DFT results

Formula; Symmetry; Case; Functional; Result
orthorhombic Hf2Ga2Al; Fdd2, orthorhombic; neutral gallium on the aluminum site (Ga_Al), supercell size: 30 atoms; HSE12s; DOS near EF (about ±0.4 eV) 0.397 states/eV per atom
tetragonal Hf5BN4; I4/m, tetragonal; selenium at the nitrogen position (Se_N), 1 of 12 replaced; r²SCAN+D3(BJ); DOS near EF (about ±0.4 eV) 0.252 states/eV per atom
hexagonal ordered NbSe1.5Te0.5; P-6m2, hexagonal; -; MGGAC; DOS near EF (about ±0.4 eV) 0.756 states/eV per atom
trigonal CaScCu2Ge2; P-3m1, trigonal; gallium at the germanium position (Ga_Ge), Ga doping level: 25%; MS2; DOS near EF (about ±0.4 eV) 0.370 states/eV per atom
tetragonal BaAl2Sn2; P4/nmm, tetragonal; neutral vacancy on the barium sublattice (V_Ba), supercell size: 30 atoms; optB88-vdW; DOS near EF (about ±0.4 eV) 0.345 states/eV per atom
hexagonal MnNiP; P-62m, hexagonal; platinum at the nickel position (Pt_Ni), Pt doping level: 11.1%; PBEsol; "DOS near EF (about ±0.4 eV) 0.627 states/eV per atom; near-EF spin polarization -47.82 %; net spin magnetic moment per cell 20.33 μB; largest on-site spin moment 2.354 μB"
Ta3WCr8; P3m1; V substituting for Cr (site 2 of 4), 1 in 24; PBEsol; DOS near EF (about ±0.4 eV) 1.111 states/eV per atom
PdAu7; Fm-3m; neutral Pd vacancy, 32-atom cell; r2SCAN; DOS near EF (about ±0.4 eV) 0.282 states/eV per atom
tetragonal La2Au3GaAl4; P-4m2, tetragonal; tin at the aluminum position (Sn_Al) (site 2 of 3), Sn doping level: 25%; PBEsol; DOS near EF (about ±0.4 eV) 0.369 states/eV per atom
NiSi2; Fm-3m; Pb substituting for Ni, 1 in 16; LDA; DOS near EF (about ±0.4 eV) 0.375 states/eV per atom
orthorhombic AgPSe; Pnma, orthorhombic; -; r2SCAN; DOS near EF (about ±0.4 eV) 0.120 states/eV per atom
tetragonal ScCoIn5; P4/mmm, tetragonal; neutral scandium on the cobalt site (Sc_Co), supercell size: 28 atoms; r²SCAN+rVV10; DOS near EF (about ±0.4 eV) 0.483 states/eV per atom
Fe5B2Si; I4/mcm; -; LDA; "DOS near EF (about ±0.4 eV) 1.041 states/eV per atom; near-EF spin polarization -40.90 %; largest on-site spin moment 1.830 μB"
rhombohedral Nb2V3Fe; R-3m, rhombohedral; zinc at the iron position (Zn_Fe), 1 of 4 replaced; WC; DOS near EF (about ±0.4 eV) 1.025 states/eV per atom
cubic Cu3AsS4; P-43m, cubic; palladium at the copper position (Pd_Cu), Pd doping level: 16.7%; LDA; DOS near EF (about ±0.4 eV) 0.435 states/eV per atom
SrAu3Sn2; P-1; neutral Au vacancy (12-fold site), 24-atom cell; HSE06; DOS near EF (about ±0.4 eV) 0.294 states/eV per atom